Computed values

GaAl<sub>3</sub>PAs<sub>3</sub> (#160), (11-20) face, 4.0 Å film / DFT-PBE / conduction band minimum below the vacuum level: 3.69 eV
TiSi2 (Immm), (010) surface, 11.9 Å film / DFT-PBEsol / DOS at the Fermi level: 0.453 states/eV per atom
VCl<sub>3</sub>, magnesium substituting for vanadium in a sheet, 25% Mg / DFT-r2SCAN / work function Φ: 6.76 eV
GaAl<sub>2</sub>As<sub>3</sub> (#156), neutral vacancy on the arsenic sublattice (next to 4 Al), 24-atom cell / DFT-r2SCAN / average outward displacement of the defect's nearest neighbors: -0.183 Å / maximum change in position of a host atom: 0.418 Å